Simulation summary

formula; space group; experiment; theory; result
ReNa3H6; Fm-3m, no. 225; -; PET-OMat-S (machine-learned potential); "VRH shear modulus G 11.93 GPa; isotropic Young's modulus in the Voigt–Reuss–Hill (VRH) scheme 32.53 GPa; elastic modulus C11 72.67 GPa; elastic modulus C12 23.03 GPa; elastic modulus C44 6.95 GPa; isotropic Poisson ratio (VRH) 0.363"
Cu2SrSiS4; P-42c, no. 112; Cu2SrSiS4 (trigonal): band gap 3.4 eV; GLLB-SC; computed E_g 2.29 eV